DFT results

Q: What does r2SCAN+rVV10 give for GaOPZn (#4) (nonmagnetic calculation)?
A: The density is 4.73 g/cm³ and the cohesive energy per atom is 3.83 eV/atom.

Q: What does r2SCAN give for lanthanum gallium oxide (LaGaO2) (#166)?
A: The density is 5.58 g/cm³, the energy relative to the most stable decomposition products is 89 meV/atom and the density of states at the Fermi energy is 0.10 per eV per atom.

Q: What does r2SCAN give for NbMoSn2 intermetallic (#139)?
A: The density is 8.66 g/cm³, the energy relative to the most stable decomposition products is 122 meV/atom, the cohesive energy per atom is 4.62 eV/atom and the density of states at the Fermi energy is 0.41 per eV per atom.

Task: estimate the r2SCAN result for titanium niobium antimonide (Ti3Nb2Sb) (#164).
Answer: density 7.02 g/cm³, energy relative to the most stable decomposition products 42 meV/atom, cohesive energy per atom 5.16 eV/atom and density of states at the Fermi energy 0.67 per eV per atom

Q: What does r2SCAN+rVV10 give for barium strontium beryllium oxide (Ba2Sr2BeO5) (#26)?
A: The density is 5.31 g/cm³, the energy relative to the most stable decomposition products is 32 meV/atom and the cohesive energy per atom is 5.60 eV/atom.

Q: What does r2SCAN give for bismuth ruthenium oxide (BiRuO4) (#15)?
A: The density is 8.35 g/cm³, the energy relative to the most stable decomposition products is -25 meV/atom and the cohesive energy per atom is 4.52 eV/atom.

Q: What does r2SCAN give for nickel molybdenum nitride (Ni3Mo2N4) (#166)?
A: The density is 8.05 g/cm³, the energy relative to the most stable decomposition products is 68 meV/atom, the cohesive energy per atom is 5.16 eV/atom and the density of states at the Fermi energy is 0.10 per eV per atom.

In experiments on VO (Fm-3m), the density is 5.5 g/cm³. In experiments on VO (cubic, Fm-3m), the cohesive energy is 6.1555 eV per atom (0 K).
Task: estimate the r2SCAN result for vanadium oxide (VO) (#59).
Answer: density 5.72 g/cm³, energy relative to the most stable decomposition products 35 meV/atom and cohesive energy per atom 5.98 eV/atom

Q: What does r2SCAN+rVV10 give for As2In4Se3 (#9)?
A: The density is 5.39 g/cm³, the energy relative to the most stable decomposition products is 11 meV/atom and the cohesive energy per atom is 3.28 eV/atom.

Task: estimate the r2SCAN result for Cd3Cr9S15Te (#1).
Answer: density 4.28 g/cm³, energy relative to the most stable decomposition products 38 meV/atom and cohesive energy per atom 3.85 eV/atom

Q: What does r2SCAN+rVV10 give for magnesium scandium telluride (Mg2Sc2Te5) (#123)?
A: The density is 5.07 g/cm³, the energy relative to the most stable decomposition products is 208 meV/atom, the cohesive energy per atom is 3.78 eV/atom and the density of states at the Fermi energy is 0.10 per eV per atom.

Q: What does r2SCAN+U give for double perovskite Ca2CrO6Os?
A: The density is 6.23 g/cm³ and the energy relative to the most stable decomposition products is -29 meV/atom.